DFT results

## Na2TeBr4I2 [I4/m]
HSE06 hybrid DFT results
remark: doubtful
hole mass (harmonic mean over directions): 0.283 m_e

## ordered Si0.5Ge0.5O2 [P21212]
r2SCAN meta-GGA results
formation energy: -2.28 eV per atom

## ScSnSbTe4 [R3m], +1% uniaxial strain along [0001]
HSE06 hybrid DFT results
theoretical smallest direct gap: 0.730 eV

## MnCaAs [P4/nmm], on the lattice of BaMnAs
HSE06+D3(BJ) results
remark: doubtful: it relaxed to a cell whose proportions differ from the given one's by over 8%
magnetic moment: 1.35 μB per atom

## AgSn2 [R-3m]
DFT (PBEsol) results
density of states within about 0.2 eV of the Fermi level: 0.447 states/eV per atom
mean Fermi velocity: 10.01 10⁵ m/s

## Al3GaP2Bi2 [C2]
DFT (PBEsol) results
bulk modulus: 61 GPa

## NiPtAl4 [Cmmm]
PBEsol+SOC results
density of states within about 0.2 eV of the Fermi level: 0.368 states/eV per atom

## VHf3Co4 [Im-3m]
HSE06 hybrid DFT results
density of states within about 0.4 eV of the Fermi level: 0.378 states/eV per atom
spin polarisation near the Fermi level: 39.85 %
shear modulus (Hill average): 89.32 GPa
Young's modulus (Hill average): 220.4 GPa
highest zone-centre vibration of the computed cell: 222.9 cm⁻¹
largest spin moment on one atom: 1.693 μB

## Sr2Li2BrCl5 [P1]
AM05 results
volume: 25.0 Å³ per atom

## Mg2Co3Ga [R-3m], -1% biaxial strain in the (0001) plane
SevenNet-l3i5 (machine-learned potential) results
lowest optical phonon at the zone centre (negative if imaginary): 97.63 cm⁻¹

## BaCa2PSb [P4mm]
r2SCAN meta-GGA results
theoretical band gap: 1.91 eV

## MoRe2S5Te [P3m1]
DFT-LDA results
remark: doubtful: it includes the strain energy of another functional's geometry
formation energy: -0.51 eV per atom

## RuPt2NiAl4 [Cmmm]
MS-B86bl results
density of states within about 0.2 eV of the Fermi level: 0.338 states/eV per atom

## AuCoBa2N [P4/mmm], at 1.5 GPa
HSE06 hybrid DFT results
volume: 22.8 Å³ per atom

## PbCdF6 [R-3]
AFQMC results
cohesive energy: 3.422 eV/atom

## KNaAg2Se2 [P-3m1]
DFT (PBEsol) results
bulk modulus: 34 GPa

## ordered Ta5Mo0.5W0.5 [C2/m]
r2SCAN meta-GGA results
remark: without LO-TO splitting
highest zone-center phonon: 204 cm⁻¹

## ordered Ge0.5Si3.5C [R3m], -2% biaxial strain in the (0001) plane
HSE03 results
theoretical band gap: 0.00 eV

## MoCuNi2 [I4/mmm]
LAK results
density of states within about 0.2 eV of the Fermi level: 1.198 states/eV per atom
mean Fermi velocity: 1.843 10⁵ m/s

## Hf2CN [I41/amd]
DFT (PBEsol) results
phonon-limited resistivity at 300 K: 10.9 μΩ cm

## Pb2ZnBeP2As2 [P1]
HSE06 hybrid DFT results
formation energy: -0.08 eV per atom

## Ni5CuAl6 [Immm]
DFT (PBEsol) results
mean distance from Ni to its 10 nearest neighbours: 2.447 Å

## NbCuNi6 [Cmmm], at 2 GPa
r2SCAN meta-GGA results
lowest optical phonon at the zone centre (negative if imaginary): 90.25 cm⁻¹

## Sn3Ge2Si7 [Cm]
PET-OMat-S (machine-learned potential) results
lowest optical phonon at the zone centre (negative if imaginary): 36.08 cm⁻¹